At the r2SCAN level, F-43m GaAs containing 3.4×10²⁰ cm⁻³ of Se_As defects (1.56% of As sites) (periodic dopants in charge state q = 0, undoped lattice parameters from r2SCAN, w/o SOC) (remark: not checked against measurements) shows a number of delocalised electrons contributed per dopant of 1.